Calculated properties

r2SCAN on a learned potential's paths gives N vacancy hopping in Ta<sub>2</sub>N [P-31m, no. 162] (path: the easiest that leads in all three directions) a migration barrier in all three directions of 3.64 eV.
r2SCAN on a learned potential's paths predicts that migration of the B interstitial in TaB<sub>2</sub> [I4<sub>1</sub>/amd, no. 141] (path: the easiest that leads in all three directions) has a migration barrier in all three directions of 1.02 eV.
r2SCAN on a learned potential's paths gives Na vacancy hopping in Na<sub>2</sub>Cu(NO<sub>3</sub>)<sub>4</sub> [P2<sub>1</sub>/c, no. 14] (ion charge: 1, path: the easiest that leads in all three directions) a migration barrier in all three directions of 0.61 eV.
r2SCAN on a learned potential's paths predicts that Ba vacancy hopping in beta-Ba<sub>2</sub>TiO<sub>4</sub> (ion charge: 2, path: the easiest that leads in all three directions) has a migration barrier in all three directions of 1.64 eV.
r2SCAN on a learned potential's paths predicts that migration of the Cu interstitial in famatinite (Cu<sub>3</sub>SbS<sub>4</sub>) (path: the easiest that leads in all three directions) has a migration barrier in all three directions of 0.24 eV.
r2SCAN on a learned potential's paths predicts that Ga migration by the vacancy mechanism in wolframite-type GaTaO4 [P2/c] (charge: 3, path: the easiest that leads in all three directions) has a migration barrier in all three directions of 3.25 eV.
r2SCAN+rVV10 on a learned potential's paths gives migration of the Sb interstitial in AlSb (path: the easiest that leads in all three directions) a migration barrier in all three directions of 0.71 eV.
r2SCAN+rVV10 on a learned potential's paths predicts that Te migration by the vacancy mechanism in HgCdTe2 [P-4m2] (charge: -2, path: the easiest that leads in all three directions) has a migration barrier in all three directions of 1.12 eV.